Calculated properties

Within r2SCAN meta-GGA, a Ga atom (bonded to 4 O; 3.50 Å from the defect) at an O vacancy holding one H (charge +1; as H on metal; the missing O was bonded to 1 In, 1 Ga and 1 Zn; nearest metals Ga at 1.7 Å, Zn at 2.0 Å, In at 2.3 Å, Ga at 2.8 Å and Ga at 3.3 Å) in amorphous InGaZnO4 of low density (5.53 g/cm³) (remark: such values missed their lab check; a learned potential made the glass; includes a lasting rearrangement of the glass) is found to have a NQCC C_Q for Ga-71 of -15.1 MHz and an electric field gradient asymmetry parameter of 0.40.